tetragonal PbTiO₃ in P4mm was studied in PBE, where its calculated lowest direct bandgap equals 2.286 eV. Within PBEsol, monoclinic MnVO₂S₂ in Pm (at 8 GPa) is found to have a distance from O to its farthest first-shell neighbor of 1.916 Å and a ΔV/V of -7.210 %. Within GW (G₀W₀@PBEsol), orthorhombic Mg₂ZnO₃ in Immm ((010) plane strained biaxially by +2%) is found to have a calculated lowest direct bandgap of 4.858 eV. cubic Ni₃Ga in Pm-3m was studied in LAK, where its magnetic moment equals 0.27 μB per atom. In experiments on Ni3Ga (Pm-3m), the saturation moment per atom is 0.122 μB (doped with 1 at.% Fe; printed per Fe atom, magnetization).